DFT results

According to the Boltzmann equation for a metal (on r2SCAN's electron-phonon coupling, with PBEsol's spin-orbit correction), ZrTa2N [P4/nmm] has an electron mean free path λ at 300 K (r2SCAN, with any SOC correction) of 3.6 nm, an electron-phonon resistivity ρe-ph at T = 300 K of 38.31 μΩ·cm, an electrical resistivity of a square nanowire 8 nm wide at 300 K (r2SCAN, with any SOC correction) of 47.7 μΩ·cm, a Drude momentum relaxation time of electrons at 300 K in r2SCAN, with any spin-orbit coupling correction included of 7.2 fs, a ratio of worst-direction to best-direction resistivity in r2SCAN, after any SOC correction of 1.53 and a r2SCAN electron-phonon resistivity at 300 K in the lowest-resistivity direction, including any SOC correction of 33.88 μΩ·cm.

At the phonons alone in r2SCAN, at 300 K level, Ru2Si [Pnma] shows an electron mean free path λ at 300 K (r2SCAN, with any SOC correction) of 3.6 nm and an electron-phonon resistivity ρe-ph at T = 300 K of 39.04 μΩ·cm.